Simulation summary

At the DFT-PBEsol level, the neutral V_{Ir} defect (site 2 of 3) in Ir4 Sn3 Sr2 Zn1 (space group No. 115) (30-atom cell, from the pure elements) shows a defect formation energy of 0.6 eV.